Compound & Symmetry & Functional & Color coordinate L* & Redness (a*) & CIELAB b* (+ yellow, − blue) & C* (CIELAB color) \\
\hline
Zr2TaCu6 & P6/mmm & r2SCAN & 84 & -1 & 2 & 3 \\
MgPdAu & Cm & r2SCAN & 81 & 0.00 & 6 & 6 \\
ZrNiPdAl & P-3m1 & r2SCAN & 72 & -3 & -3 & 4 \\
kagome LuV6Sn6 & - & r2SCAN & 73 & 1 & 3 & 3 \\